Calculated properties

Task: estimate the r2SCAN result for La2YSnN (P2/m, #10).
Answer: DOS near EF (about ±0.4 eV) 0.706 states/eV per atom

Q: What does HISS give for a BaAgSi(11-20) slab (P63/mmc, #194) (thickness t = 8.7 Å)?
A: The work function Φ is 3.2 eV.

Q: What does PBEsol give for a Cu2NiO3(010) slab (Pmmn, #59) (thickness t = 14.0 Å) (remark: not the ground state)?
A: The DOS near EF (about ±0.2 eV) is 0.634 states/eV per atom, the spin polarisation in the vicinity of the Fermi level is -6.20 % and the largest local spin magnetic moment μ_spin is 1.336 μ_B.

Task: estimate the BEEF-vdW result for Al substituting for As in Y8ZnAs3Te4 (R-3m) (1 in 6).
Answer: DOS near EF (about ±0.4 eV) 0.475 states/eV per atom

Q: What does LDA give for S incorporated on the P sublattice (S(P)) in In4N2PAs (P-42m, #111) (1 in every 4 substituted)?
A: The calculated HOMO-LUMO energy gap ΔEHL is 0.000 eV.

Q: What does MACE-MPA-0 (machine-learned potential) give for a neutral O interstitial in In5As2Sb3 (Cm) (30-atom cell, from the pure elements)?
A: The formation energy E_f is -1.1 eV.

Q: What does r2SCAN give for a neutral Sn-on-In antisite (site 1 of 2) in Ba5In2Sn (Fmmm) (32-atom cell, from the pure elements)?
A: The formation energy E_f is -0.9 eV.

Q: What does LDA give for S substituting for Se (next to 1 Ag) in CaLaAgSe3 (P21/m) (1 in 12)?
A: The calculated width of the largest electronic gap close to EF is 0.587 eV and the calculated HOMO-LUMO energy gap ΔEHL is 0.587 eV.

Q: What does HSE06 give for the (001) surface of Fe3Ni2 (Pmna) (11.3 Å film) (remark: doubtful: it includes the strain energy of another functional's geometry)?
A: The surface energy σ is 1.8 J m⁻².

Q: What does r2SCAN give for RbKNaLiTe2 (Pmm2, #25) (remark: doubtful)?
A: The directional harmonic mean hole mass ⟨1/mh*⟩⁻¹ is 1.024 m_e.

Task: estimate the PBEsol+DMFT result for WMoRuCo5 (Amm2).
Answer: calculated band-gap energy 0.0 eV

Q: What does r2SCAN give for Zr6FeBi2 (P31m)?
A: The DOS near EF (about ±0.4 eV) is 0.916 states/eV per atom.

Task: estimate the PBEsol result for TiVO4 (Pmc21).
Answer: atomic volume 16 Å^3/atom

Task: estimate the PBEsol result for a Pd2Se3(0001) slab (R-3c, #167) (thickness t = 5.5 Å).
Answer: surface energy σ 0.6 J m⁻²

Q: What does vdW-DF2 give for a CaPdIn2(001) slab (Cmcm, #63) (thickness t = 15.5 Å)?
A: The DOS near EF (about ±0.2 eV) is 0.548 states/eV per atom.

Task: estimate the PBEsol result for Sc incorporated on the Ge sublattice (Sc(Ge)) in Y5Ge3 (P63/mcm, #193) (dopant: Sc, 16.7%).
Answer: DOS near EF (about ±0.4 eV) 0.899 states/eV per atom

Task: estimate the WC result for PtS (Fm-3m, #225).
Answer: DOS near EF (about ±0.4 eV) 0.479 states/eV per atom

Q: What does LDA give for the (110) surface of HfTiTaPd (P4mm) (9.1 Å film)?
A: The DOS near EF (about ±0.2 eV) is 1.180 states/eV per atom.

Q: What does r2SCAN give for a neutral Ti-on-Cr antisite in Cr3GaTiSe8 (R3m) (26-atom cell, from the pure elements)?
A: The formation energy E_f is -1.3 eV.

Task: estimate the PBEsol+SOC result for HNiOF (R3m, #160).
Answer: largest local spin magnetic moment μ_spin 1.602 μ_B and highest atom-resolved orbital moment mL in absolute value 0.146 μ_B

Q: What does TM give for Sc2InAlN4 (P4/mmm, #123)?
A: The calculated width of the largest electronic gap close to EF is 0.931 eV and the calculated HOMO-LUMO energy gap ΔEHL is 0.931 eV.

Task: estimate the PBEsol result for As incorporated on the Ge sublattice (As(Ge)) in Mg3PdAl3Ge2 (P-62m, #189) (dopant: As, 25%).
Answer: DOS near EF (about ±0.4 eV) 0.222 states/eV per atom

Q: What does HSE06 give for a (110) film of Sn (roughly 8 angstroms thick)?
A: The work function Φ is 4.2 eV.

Task: estimate the r2SCAN result for Li5NBr2 (Immm) (remark: doubtful: it includes the strain energy of another functional's geometry).
Answer: formation enthalpy -1.2 eV per atom

Task: estimate the revTPSS result for KRb2Ag3O6 (P2/m, #10).
Answer: calculated band-gap energy 0.9 eV

Q: What does HSE06 give for WMo3STe7 (Cm)?
A: The calculated width of the largest electronic gap close to EF is 1.079 eV and the calculated HOMO-LUMO energy gap ΔEHL is 1.079 eV.

Task: estimate the PBEsol result for HfV2Ag2 (Cmcm, #63) (remark: doubtful: the cell and its end members may not have kept one structure).
Answer: V3Ag2–Hf3Ag2 mixing energy (I4/mmm endmembers as reference) 21.47 meV/atom

Task: estimate the LDA result for a Ga2SnTe(110) slab (I-42d, #122) (thickness t = 10.9 Å).
Answer: E_vac − E_VBM 4.6 eV

Task: estimate the r2SCAN+SOC result for Pb incorporated on the Au sublattice (Pb(Au)) in A15 Ti3Au (1 in every 8 substituted).
Answer: DOS near EF (about ±0.4 eV) 0.949 states/eV per atom

Q: What does MACE-MPA-0 (machine-learned potential) give for neutral antisite Sr on the Zn sublattice (Sr(Zn)) in SrPtZn (P4/nmm, #129) (24 atoms per supercell, pure elements as reference)?
A: The formation energy E_f is 0.9 eV.

Task: estimate the HSE06 result for an Ag7Cu3(110) slab (P4/mmm, #123) (thickness t = 4.0 Å).
Answer: calculated band-gap energy 0.0 eV

Task: estimate the r2SCAN result for a FePt2(001) slab (I41/amd, #141) (thickness t = 11.5 Å).
Answer: net magnetization 1.4 μ_B/atom